First-principles data

When a P dopant on a Si site adjacent to antisite C on the Si sublattice in 4H-CSi (4H polytype, charge +1, C1 symmetry, atom: the defect's P, with 4 C as neighbours) is calculated with r2SCAN, the highest single-atom vibrational wavenumber with all other atoms frozen is 519 1/cm, the Einstein wavenumber along the intermediate principal axis (all other atoms fixed) is 511 1/cm and the lowest principal Einstein frequency of the atom with the rest of the lattice held fixed is 482 1/cm.

When the Si vacancy adjacent to a F dopant on an O site in N$_2$OSi$_2$ (space group Cmc2$_1$, orthorhombic) (charge -3, C1 symmetry, atom: the defect's F, with 1 Si as neighbours) is calculated with HSE06 at r²SCAN's lattice, the highest single-atom vibrational wavenumber with all other atoms frozen is 738 1/cm.

When C in an interstitial position adjacent to a N substitutional in Si (charge -1, C1 symmetry, atom: the defect's N, with 3 Si as neighbours) is calculated with r2SCAN, the highest single-atom vibrational wavenumber with all other atoms frozen is 756 1/cm, the Einstein wavenumber along the intermediate principal axis (all other atoms fixed) is 651 1/cm and the lowest principal Einstein frequency of the atom with the rest of the lattice held fixed is 294 1/cm.

We ran r2SCAN on a C dopant on an O site in OZn (charge -1, Cs symmetry, atom: the defect's C, with 4 Zn as neighbours) and found that its highest single-atom vibrational wavenumber with all other atoms frozen is 589 1/cm, its Einstein wavenumber along the intermediate principal axis (all other atoms fixed) is 566 1/cm and its lowest principal Einstein frequency of the atom with the rest of the lattice held fixed is 542 1/cm.

We ran r2SCAN on H in an interstitial position adjacent to a N dopant on an O site in m-HfO$_2$ (charge +2, at a 3-fold site of O, C1 symmetry, atom: the defect's H, with 1 N as neighbours) and found that its highest single-atom vibrational wavenumber with all other atoms frozen is 3291 1/cm, its Einstein wavenumber along the intermediate principal axis (all other atoms fixed) is 1404 1/cm and its lowest principal Einstein frequency of the atom with the rest of the lattice held fixed is 786 1/cm.

We ran r2SCAN on a S dopant on an O site adjacent to a P dopant on a Si site in low quartz (O$_2$Si) (charge +1, C1 symmetry, atom: the defect's P, with 3 O and 1 S as neighbours) and found that its highest single-atom vibrational wavenumber with all other atoms frozen is 752 1/cm, its Einstein wavenumber along the intermediate principal axis (all other atoms fixed) is 715 1/cm and its lowest principal Einstein frequency of the atom with the rest of the lattice held fixed is 609 1/cm.

We ran HSE06 at r²SCAN's lattice on antisite Si on the N sublattice in beta-N$_4$Si$_3$ (charge -1, C1 but nearly Cs symmetry, atom: the defect's Si, with 3 Si as neighbours) and found that its highest single-atom vibrational wavenumber with all other atoms frozen is 549 1/cm.

When C on O's site next to C on O's site in monoclinic ZrO2 (space group P21/c) (charge 0, at a 4-fold site of O and a 3-fold site of O, C1 symmetry, atom: the other of the defect's two C, with 1 C and 3 Zr as neighbours) is calculated with r2SCAN, the highest single-atom vibrational wavenumber with all other atoms frozen is 1010 1/cm, the Einstein wavenumber along the intermediate principal axis (all other atoms fixed) is 718 1/cm and the lowest principal Einstein frequency of the atom with the rest of the lattice held fixed is 372 1/cm.

When H in an interstitial position adjacent to H in an interstitial position in sapphire (Al$_2$O$_3$) (charge 0, Ci symmetry, atom: the other of the defect's two H, with 1 H as neighbours) is calculated with r2SCAN, the highest single-atom vibrational wavenumber with all other atoms frozen is 3443 1/cm, the Einstein wavenumber along the intermediate principal axis (all other atoms fixed) is 1231 1/cm and the lowest principal Einstein frequency of the atom with the rest of the lattice held fixed is 792 1/cm.

When Al on Si's site next to P on Si's site in HfSiO4 (space group I41/amd) (charge 0, Cs symmetry, atom: the defect's P, with 4 O as neighbours) is calculated with r2SCAN, the highest single-atom vibrational wavenumber with all other atoms frozen is 808 1/cm, the Einstein wavenumber along the intermediate principal axis (all other atoms fixed) is 709 1/cm and the lowest principal Einstein frequency of the atom with the rest of the lattice held fixed is 700 1/cm.

When a C dopant on a N site adjacent to a C dopant on a B site in h-BN (at the measured lattice, charge +1, C2v symmetry, atom: the defect's C nearest to N, with 2 N and 1 C as neighbours) is calculated with PBEsol, the highest single-atom vibrational wavenumber with all other atoms frozen is 1158 1/cm.

We ran r2SCAN on a N self-interstitial adjacent to a Hf dopant on an Al site in AlN (charge -2, Cs symmetry, atom: the defect's N, with 5 Al, 1 Hf and 3 N as neighbours) and found that its highest single-atom vibrational wavenumber with all other atoms frozen is 791 1/cm, its Einstein wavenumber along the intermediate principal axis (all other atoms fixed) is 670 1/cm and its lowest principal Einstein frequency of the atom with the rest of the lattice held fixed is 588 1/cm.

When O in an interstitial position in Ge (at the measured lattice, charge 0, C1 but nearly C2 symmetry, atom: the defect's O, with 2 Ge as neighbours) is calculated with r2SCAN, the highest single-atom vibrational wavenumber with all other atoms frozen is 814 1/cm, the Einstein wavenumber along the intermediate principal axis (all other atoms fixed) is 341 1/cm and the lowest principal Einstein frequency of the atom with the rest of the lattice held fixed is 103 1/cm.

We ran r2SCAN on B on Mg's site next to interstitial H in MgO (space group Fm-3m) (charge 0, C3v symmetry, atom: the defect's B, with 1 H, 3 O and 3 Mg as neighbours) and found that its highest single-atom vibrational wavenumber with all other atoms frozen is 1119 1/cm, its Einstein wavenumber along the intermediate principal axis (all other atoms fixed) is 657 1/cm and its lowest principal Einstein frequency of the atom with the rest of the lattice held fixed is 656 1/cm.

We ran r2SCAN on the O vacancy adjacent to a N dopant on an O site in HfO$_4$Zr (space group Pc, monoclinic) (polar orthorhombic phase, Hf and Zr in alternate (001) planes, charge +3, at a 3-fold site of O, C1 symmetry, atom: the defect's N, with 1 O, 2 Hf and 1 Zr as neighbours) and found that its highest single-atom vibrational wavenumber with all other atoms frozen is 703 1/cm, its Einstein wavenumber along the intermediate principal axis (all other atoms fixed) is 506 1/cm and its lowest principal Einstein frequency of the atom with the rest of the lattice held fixed is 359 1/cm.